At the LAK level, Ta2NbSbO10 in Pm, no. 6 (remark: doubtful: it includes the strain energy of another functional's geometry) shows a TaNbO5–TaSbO5 mixing energy (Pmc21 endmembers as reference) of 64.17 meV/atom.